Calculated properties

| Crystal | Space group | Theory | Remark | Bulk modulus B [GPa] |
|---|---|---|---|---|
| VMnZn | I4mm | MACE-MPA-0 (machine-learned potential) | - | 129 |
| VHf3C4 | I4/mmm | DFT-PBEsol | - | 257 |
| ZnCo3Ca2 | R-3m | DFT-PBEsol | - | 90 |
| Fe3Al2Pb | P-3m1 | PET-OMat-S (machine-learned potential) | - | 137 |
| GaLaSe2 | P21/m | DFT-PBEsol | - | 62 |
| VMgPO2F8 | Cm | HSE06+D3(BJ) | doubtful: the cell is unstable against strain in DFT | 19 |
| In3Al2GaN6 | C2/m | PET-OMat-S (machine-learned potential) | - | 189 |
| Cd4S3Te | Pm | Stillinger-Weber (force field) | - | 56 |
| Ru2CuAl3 | P3m1 | PET-MAD-S 1.6 (machine-learned potential) | - | 157 |
| CdAgCa2 | Fm-3m | DFT-PBEsol | - | 39 |
| TaZrScO6 | P42nm | MACE-MPA-0+D3(BJ) (machine-learned potential) | - | 200 |
| AlCuBeSe3 | Cm | DFT-r2SCAN | - | 74 |
| Ir2Nb2Ca | I4/mmm | DFT-PBEsol | - | 160 |
| PdPtFeNb | I-4m2 | DFT-PBEsol | - | 230 |
| Al2Ga2As3Sb | Cmm2 | PET-OMAD-S (machine-learned potential) | - | 61 |
| ZnAuPdSc | F-43m | DFT-PBEsol | - | 134 |
| Ir2MoTi3 | Cmmm | DFT-HSE06 | - | 238 |
| Zr3HfS8 | Pm | rVV10 | - | 39 |
| Co2RuSi3 | P4/mmm | PET-OMAD-S (machine-learned potential) | - | 237 |
| RbAu2PSe4 | I222 | HISS+SOC | - | 15 |
| CuSc2O4 | P4/ncc | SevenNet-0 (machine-learned potential) | not the ground state | 137 |
| SnCuAu2 | P4/mmm | DFT-PBEsol | - | 130 |
| Ga3InTeSe2S | Cm | rVV10 | - | 28 |
| In4GaAlN6 | P3m1 | PET-OMAD-S+D3(BJ) (machine-learned potential) | - | 152 |
| Ti3GaN4 | Pm-3m | DFT-PBEsol | - | 267 |
| CuAgCa2P2 | P-6m2 | DFT-HSE06 | - | 70 |
| HgCd4Se5 | I-4 | DFT-PBEsol | - | 52 |
| Pd3Mo | P63/mmc | DFT-HSE06 | - | 229 |
| Cr2GaB | P63/mmc | PET-OMat-S (machine-learned potential) | - | 156 |
| KSeO4 | P-1 | PBE0 | - | 18 |
| PbPdPt | C2/m | PET-OMat-S (machine-learned potential) | - | 112 |
| PdScP | F-43m | DFT (LDA) | - | 141 |